Calculated properties

aqueous cleavage of the Si-O bond of Si(OH)3-OB(OH)2 (a cluster model of borosilicate glass) by HF with H3PO4, 3 further explicit waters, etchant at 1 mol/L, its parts already together, associative path / r²SCAN-D4/SMD//B3LYP-D4 (remark: this method missed its lab check) / Gibbs energy barrier at 25 °C (largest rise from the reactants or any minimum reached first): 53.7 kJ/mol / log10 of the Eyring rate per bond in s⁻¹ (25 °C, 1 mol/L of preassociated etchant): 3.4
bond-breaking attack of HF with H3O⁺ on the Si–Si bond of the Si model cluster Si(SiH3)3-SiH3 in water, 3 further explicit waters, etchant at 1 mol/L, its parts already together, an alternative to the lowest path found, dissociative path / PBE0-D3(BJ)/SMD//B3LYP-D4 (remark: this method missed its lab check) / Gibbs energy barrier at 25 °C (largest rise from the reactants or any minimum reached first): 193.3 kJ/mol
H3PO4 attack on Si(OH)F2-CH2SiH3 (a cluster representing SiC or SiCO) in water leading to Si–C cleavage, 3 further explicit waters, etchant at 1 mol/L, associative path / LC-ωPBE-D3(BJ)/SMD//B3LYP-D4 (remark: this method missed its lab check) / Gibbs energy barrier at 25 °C (largest rise from the reactants or any minimum reached first): 160.4 kJ/mol / log10 of the Eyring rate per bond in s⁻¹ (25 °C, 1 mol/L of etchant): -15.3
the aqueous cleavage of the Si-O bond of Si(CH3)(OH)2-OH (a cluster model of a low-k organosilicate) by acid hydrolysis with H3O⁺, 3 further explicit waters, etchant at 1 mol/L, associative path / DLPNO-CCSD(T)/CBS//B3LYP-D4 plus ωB97M-V/SMD solvation (remark: this method missed its lab check; probably too high, as the hydronium must stay beside the bond) / Gibbs energy barrier at 25 °C (largest rise from the reactants or any minimum reached first): 81.3 kJ/mol / log10 of the Eyring rate per bond in s⁻¹ (25 °C, 1 mol/L of etchant): -1.4
the aqueous oxidation of the Si-Ge bond of SiH2-Ge on an edge of a ten-atom cage cut from silicon and capped with H, as on a (100) face, with Si elsewhere (a cluster model of SiGe) by peracetic acid, 3 further explicit waters, etchant at 1 mol/L, an alternative to the lowest path found, multistep oxidation / r²SCAN-D4/SMD//B3LYP-D4 (remark: this method missed its lab check; ωB97M-V's barriers for Ge and SiGe are far above those from measured etch rates) / Gibbs energy barrier at 25 °C (largest rise from the reactants or any minimum reached first): 72.3 kJ/mol
oxidative attack of aqueous HO2⁻ on the Si–Ge bond of the SiH2(GeH3)–GeH3 cluster model of SiGe, no further explicit waters, etchant at 1 mol/L, multistep oxidation / PBE0-D3(BJ)/SMD//B3LYP-D4 (remark: this method missed its lab check; another path, with a much lower barrier, may be taken instead; with so few waters the barrier may be far off; ωB97M-V's barriers for Ge and SiGe are far above those from measured etch rates) / Gibbs energy barrier at 25 °C (largest rise from the reactants or any minimum reached first): 30.7 kJ/mol / log10 of the Eyring rate per bond in s⁻¹ (25 °C, 1 mol/L of etchant): 7.4
OH⁻-induced Si-H bond rupture in the Si(CH3)3-H cluster of hydrogen-rich SiC or SiCO in water, 3 further explicit waters, etchant at 1 mol/L, associative path / DLPNO-CCSD(T)/CBS//B3LYP-D4 plus ωB97M-V/SMD solvation (remark: this method missed its lab check) / Gibbs energy barrier at 25 °C (largest rise from the reactants or any minimum reached first): 85.4 kJ/mol / log10 of the Eyring rate per bond in s⁻¹ (25 °C, 1 mol/L of etchant): -2.2
wet-etch step in which aqueous HF2⁻ breaks the Si-Ge bond of the SiGe cluster model Si(GeH3)(SiH3)(OH)-GeH3, 3 further explicit waters, etchant at 1 mol/L, associative path / ωB97M-V/SMD//B3LYP-D4 (remark: this method missed its lab check; ωB97M-V's barriers for Ge and SiGe are far above those from measured etch rates) / Gibbs energy barrier at 25 °C (largest rise from the reactants or any minimum reached first): 56.5 kJ/mol / log10 of the Eyring rate per bond in s⁻¹ (25 °C, 1 mol/L of etchant): 2.9 / log10 of the second-order Eyring rate constant per bond in L mol⁻¹ s⁻¹ (25 °C, dilute limit): 2.9